According to DFT-PBEsol, HfZr3O8 in P1 has an atomic volume of 11.2 Å³/atom.
According to DFT-r2SCAN, monoclinic La3PS2 in C2/m, monoclinic has an atomic volume of 26.3 Å³/atom.
According to DFT-PBEsol, orthorhombic BaAg2GeS4 in I222, orthorhombic has a ΔH_f of -0.81 eV per atom.
At the HSE03 level, ZnPtPd2 in P4/mmm shows a computed bandgap energy of 0.00 eV.